First-principles data

crystal	space group	theory	ρ_calc [g/cm3]	decomposition energy (negative if stable) [meV per atom]	cohesive energy (E_coh) [eV atom⁻¹]
K3AgMg4(PO4)4·4H2O	No. 1	r2SCAN meta-GGA	2.97	4	4.67